First-principles data

r2SCAN shifted to the HSE06 gap predicts that Er₂SiO₄Se [#57] (remark: 4f levels left out) has a photon energy at which the direct absorption coefficient reaches 1 μm⁻¹ of 3.80 eV, a theoretical absorption onset energy minus bandgap of 0.08 eV, a photon energy at which the direct absorption coefficient reaches 10 μm⁻¹ of 3.94 eV, an α_dir(589 nm) of 0.00 per μm and an ideal solar cell efficiency for a 0.5 μm thick absorber with direct absorption only of 0.3 %.